DFT results

Within HSE06, interstitial O near the interface of HfO2/SiO2 on Si(110) (3.5 Å into the amorphous HfO2 from interface 3, the second interface of SiO2 with HfO2, bonded to 1 Hf + 1 Si at charge 0, bonded to 2 Hf + 1 Si at charge -2) (remark: one site in one model; one charge is only metastable; the defect moves or rebonds away from this site; its depth differs with its charge; this method missed its lab check) is found to have a transition level above valence band of Si (0/-2) of -0.03 eV, a transition level below conduction band of Si (0/-2) of 1.15 eV, a transition level above valence band of amorphous HfO2 (0/-2) of 2.56 eV, a transition level below conduction band of amorphous HfO2 (0/-2) of 3.00 eV, a transition level above valence band of amorphous SiO2 (0/-2) of 3.21 eV and a transition level below conduction band of amorphous SiO2 (0/-2) of 4.26 eV.